First-principles data

Crystal; Symmetry; System; Method; Remark; Result
hexagonal Hf₅NiSn₃; P6₃/mcm; -; DFT-r2SCAN; -; "length of lattice vector a 8.541 Å; lattice parameter c 5.781 Å"
wurtzite GaN carrying Mg on the cation sublattice at 2.08% site occupancy and O on the anion sublattice at 2.08% site occupancy; -; no applied stress, one SQS realization with cell contents Ga₄₇MgN₄₇O; DFT-HSE06; not checked against measurements; "unit-cell dimension a 3.188 Å; lattice constant c 5.179 Å"